First-principles data

At the r2SCAN+D3(BJ)-ATM level, PdLiRbF6 in P312, #149 shows a calculated smallest valence-to-conduction band gap at the same k-point of 2.860 eV.

At the HSE level, Cs2NaTbCl6 in Fm-3m shows a calculated E_LUMO − E_HOMO of 6.352 eV and a highest spin magnetic moment among all atomic sites of 5.963 μ_B.

At the GGA-PBEsol level, PbCaTe2 in P4/mmm, #123 shows a polycrystalline shear modulus in the Voigt-Reuss-Hill approximation of 23.80 GPa, an isotropic Young's modulus in the Voigt–Reuss–Hill (VRH) scheme of 60.29 GPa, a second-order elastic constant C11 of 75.36 GPa, a second-order elastic constant C12 of 44.05 GPa, a second-order elastic constant C13 of 9.81 GPa and a second-order elastic constant C33 of 109.8 GPa.

At the PET-OMAD-S (machine-learned potential) level, Sn2SiSe2S2 in Cm, #8 shows a polycrystalline shear modulus in the Voigt-Reuss-Hill approximation of 14.21 GPa, an isotropic Young's modulus in the Voigt–Reuss–Hill (VRH) scheme of 35.78 GPa, a max. Γ phonon freq. (computed cell) of 535.7 1/cm, a ν_VRH of 0.259, a polycrystalline longitudinal sound velocity of 3.200 km/s and a polycrystalline transverse sound velocity of 1.825 km/s.

At the BEEF-vdW level, a neutral Sr vacancy (8-fold site) in Sr2Ti2O5 in P4/mmm (36-atom cell) shows a DOS near EF (about ±0.4 eV) of 0.378 states/eV per atom.

At the HSE level, the point defect O_i^× in RhMg2 in Cmcm, #63 (simulation box of 36 atoms) shows a DOS near EF (about ±0.4 eV) of 0.233 states/eV per atom.

According to HISS, RaBa3F8 in Pm-3m, #221 has a mean atomic volume of 20.2 A^3/atom.

At the HSE12s level, the (001) surface of AgZn4 in C2/m (5.5 Å film) (remark: doubtful) shows a DOS near EF (about ±0.2 eV) of 0.344 states/eV per atom.

At the r²SCAN level, the point defect Bi_Ta (site 4 of 4) in a sheet of WTa4Se10 (1/8 substitution) shows a substitutional energy of 3.40 eV.

According to PET-MAD-S 1.6 (machine-learned potential), the point defect P_Te in SnGa4Sb2Te in I-42m, #121 (1/4 substitution) has a substitutional energy of 0.18 eV.

According to r²SCAN, ZnPd4Sc2Y (11-20) in R-3m, #166 (4.6-Å-thick slab) has a ⟨dNN⟩ of 2.624 angstrom, a z_max − z_min of the slab's atomic positions of 2.977 angstrom and a shortest interatomic distance d_min of 2.549 angstrom.

At the GGA-PBEsol level, the point defect V_Y^× (next to 3 As and 3 Te) in Y8SbAs3Te4 in R-3m, #166 (simulation box of 32 atoms) shows a DOS near EF (about ±0.4 eV) of 0.305 states/eV per atom.